Computed values

TaRu5Al4 (P4/mmm); AM05; ΔE_f -0.62 eV/atom
tetragonal intermetallic V3Mo2 (I4/mmm, No. 139); PBEsol; ΔE_f -0.11 eV/atom
cubic intermetallic MgPd2Al (Fm-3m, No. 225); PBEsol; ΔE_f -0.83 eV/atom
orthorhombic intermetallic W2AgRh (Pmm2, No. 25); HSE06; ΔE_f 0.37 eV/atom
monoclinic CuNb3O8 (copper niobium oxide) (C2/c, No. 15); MACE-MPA-0 (machine-learned potential); ΔE_f -2.41 eV/atom
CaGeF6 (R-3); PET-MAD-S 1.6 (machine-learned potential); ΔE_f -3.31 eV/atom
tetragonal Fe6PbSi (iron lead silicide) (P4/mmm, No. 123); SOGGA11; ΔE_f 0.03 eV/atom
K4GaBr5 (I4); PET-MAD-S 1.6 (machine-learned potential); ΔE_f -1.78 eV/atom
AuAlS2 (Ibam); r²SCAN+D3(BJ); ΔE_f -0.86 eV/atom
tetragonal SrPdSn2Si (strontium palladium tin silicide) (I4mm, No. 107); HSE06; ΔE_f -0.58 eV/atom
tetragonal HfTa2V3C6 (hafnium tantalum vanadium carbide) (P4mm, No. 99); PBEsol; ΔE_f -0.56 eV/atom
orthorhombic Lu2Mn3NiGe4 (lutetium manganese nickel germanide) (C222, No. 21); LDA (remark: doubtful: it includes the strain energy of another functional's geometry); ΔE_f -0.47 eV/atom
Zr3TiO8 (P-43m); PBEsol; ΔE_f -3.41 eV/atom
rhombohedral Al2CNOSc (R-3m, No. 166); MACE-MPA-0 (machine-learned potential); ΔE_f -1.70 eV/atom
orthorhombic intermetallic W3Cu (Immm, No. 71); MS-PBEl (remark: doubtful: it includes the strain energy of another functional's geometry); ΔE_f 0.35 eV/atom
tetragonal MnZnS2 (manganese zinc sulfide) (P-4m2, No. 115); r²SCAN+rVV10; ΔE_f -0.90 eV/atom
triclinic Cd2Mg3ZnTe6 (cadmium magnesium zinc telluride) (P1, No. 1); r²SCAN; ΔE_f -0.81 eV/atom
orthorhombic intermetallic Mo2RhPt (Pmmm, No. 47); HSE06; ΔE_f -0.28 eV/atom
hexagonal Ag6InSb (silver indium antimonide) (P-6m2, No. 187); PET-OMat-S (machine-learned potential); ΔE_f -0.01 eV/atom
orthorhombic intermetallic PdInSn (Ima2, No. 46); r²SCAN+rVV10; ΔE_f -0.41 eV/atom
cubic intermetallic ZrPtPdZn (F-43m, No. 216); LDA; ΔE_f -0.77 eV/atom
trigonal CaSr2Sb2 (calcium strontium antimonide) (P-3m1, No. 164); LDA; ΔE_f -1.03 eV/atom
RbAlSi (P-6m2); r²SCAN; ΔE_f -0.08 eV/atom
La3AuIn2 (P4/mmm); r²SCAN; ΔE_f -0.70 eV/atom
trigonal S2Se2Te2Ti3 (P3m1, No. 156); rev-vdW-DF2; ΔE_f -1.18 eV/atom
orthorhombic ordered Na0.5Rb0.5O (Imm2, No. 44); WC (remark: doubtful: it includes the strain energy of another functional's geometry); ΔE_f -0.99 eV/atom
tetragonal intermetallic Ca5Mg (P4/mmm, No. 123); MS1 (remark: doubtful: it includes the strain energy of another functional's geometry); ΔE_f -0.01 eV/atom
orthorhombic intermetallic NbMo2Al9 (Fmmm, No. 69); vdW-DF2; ΔE_f -0.33 eV/atom
tetragonal intermetallic TiIrCuAl6 (P4mm, No. 99); WC (remark: doubtful: it includes the strain energy of another functional's geometry); ΔE_f -0.25 eV/atom
monoclinic Y5Ge (yttrium germanide) (C2/m, No. 12); PET-OMat-S (machine-learned potential) (remark: doubtful); ΔE_f -0.16 eV/atom
tetragonal AuGa2AlAs4 (gold gallium aluminum arsenide) (I-42m, No. 121); r²SCAN; ΔE_f -0.24 eV/atom
rhombohedral intermetallic WNbMo3 (R3m, No. 160); vdW-DF-cx; ΔE_f -0.07 eV/atom